DFT results

When wurtzite GaN co-doped with Zn (16.7% of cation sites) and Zr (16.7% of cation sites) (zero external stress, single Ga32Zn8Zr8N48 SQS cell, lowest-lying free (unconstrained) switching path found, 48-f.u. cell) is calculated with r2SCAN+rVV10, the V/N_cation at the transition state is 24.60 Å³, the c/a (TS) is 1.611 and the calculated VBM–CBM gap (at the transition state) is 1.78 eV.
When strontium-doped HfO2 in the polar Pca2_1 phase, Sr on 3.12% of cation sites with compensating V_O on 1.56% of O sites ((001) film, +1% epitaxial strain, one Hf31SrO63 SQS supercell) is calculated with r2SCAN+rVV10, the crystal volume per cation-sublattice site is 33.83 Å³, the ⟨δ_polar⟩ of the anions from fluorite sites is 0.273 Å and the in-plane film stress, averaged over the two in-plane directions (tensile > 0) is 4.4 GPa.
When P42/nmc tetragonal Hf0.5Zr0.5O2 containing 12.5% gallium and 12.5% niobium on the metal sites (stress-free, Hf12Zr12Ga4Nb4O64 SQS supercell, one configuration) is calculated with r2SCAN+rVV10 (remark: the tetragonal cell is distorted, and is tetragonal only on average), the crystal volume per cation-sublattice site is 33.23 Å³.
When calcium-doped wurtzite ZnO (33.3% of cation sites) (zero external stress, single Zn32Ca16O48 SQS cell, lowest-lying free (unconstrained) switching path found, 48-f.u. cell) is calculated with r2SCAN+rVV10, the V/N_cation at the transition state is 26.46 Å³, the c/a (TS) is 1.467 and the calculated VBM–CBM gap (at the transition state) is 2.08 eV.
We ran r2SCAN+rVV10 on Gd/Ta co-substituted Pca2₁ HfO2 (Gd on 12.5% of cation sites, Ta on 12.5% of cation sites) (zero external stress, single Hf24Gd4Ta4O64 SQS cell, lowest-lying free (unconstrained) switching path found, 32-f.u. cell) (remark: 4f levels left out) and found that its V/N_cation at the transition state is 34.00 Å³ and its calculated VBM–CBM gap (at the transition state) is 4.30 eV.
We ran r2SCAN+rVV10 on lanthanum-doped wurtzite Al0.67Sc0.33N (16.7% of cation sites) ((0001) film, -1% epitaxial strain, one Al24Sc16La8N48 SQS supercell) and found that its crystal volume per cation-sublattice site is 25.85 Å³, its axial ratio c/a is 1.543, its average internal structural parameter u is 0.3947 and its in-plane film stress, averaged over the two in-plane directions (tensile > 0) is -2.0 GPa.
We ran r2SCAN+rVV10 on Al0.67Sc0.33N with 18.8% cation-site Ge doping compensated by 6.25% cation-site vacancies in the layered-hexagonal (h-BN-type) phase, layers held planar (stress-free, Al20Sc16Ge9N48 SQS supercell, one configuration) and found that its crystal volume per cation-sublattice site is 22.25 Å³ and its axial ratio c/a is 1.262.
We ran r2SCAN+rVV10 on Gd-Ta co-doped Pbcn Hf0.5Zr0.5O2 (3.12 cat.% Gd, 3.12 cat.% Ta) (stress-free, Hf15Zr15GdTaO64 SQS supercell, one configuration) and found that its crystal volume per cation-sublattice site is 36.72 Å³.
We ran r2SCAN+rVV10 on barium-doped ZrO2 in the polar Pca2_1 phase, Ba on 3.12% of cation sites with compensating V_O on 1.56% of O sites (polar-phase (001) in-plane lattice, ε∥ = -1%, this phase in its lowest-energy epitaxial orientation, single quasirandom Zr31BaO63 supercell) and found that its crystal volume per cation-sublattice site is 33.75 Å³ and its in-plane film stress, averaged over the two in-plane directions (tensile > 0) is -4.3 GPa.
When calcium-doped HfO2 in the polar Pca2_1 phase, Ca on 3.12% of cation sites with compensating V_O on 1.56% of O sites ((111) film, +2% epitaxial strain, one Hf31CaO63 SQS supercell) is calculated with r2SCAN+rVV10, the crystal volume per cation-sublattice site is 34.04 Å³, the ⟨δ_polar⟩ of the anions from fluorite sites is 0.257 Å and the in-plane film stress, averaged over the two in-plane directions (tensile > 0) is 6.8 GPa.
When wurtzite AlN with Be on 12.5% of the cation sites and Si on 12.5% of the cation sites (stress-free, one quasi-random Al36Be6Si6N48 cell, uniform polarization reversal through the layered hexagonal structure) is calculated with r2SCAN+rVV10, the V/N_cation at the transition state is 18.68 Å³, the c/a (TS) is 1.288 and the calculated VBM–CBM gap (at the transition state) is 3.50 eV.
When Hf0.5Zr0.5O2 in the polar orthorhombic Pca2_1 structure with Al replacing 6.25% and Y replacing 6.25% of the cations, charge-balanced by vacancies on 3.12% of the O sites (stress-free, Hf14Zr14Al2Y2O62 SQS supercell, one configuration) is calculated with r2SCAN+rVV10, the crystal volume per cation-sublattice site is 33.44 Å³ and the ⟨δ_polar⟩ of the anions from fluorite sites is 0.236 Å.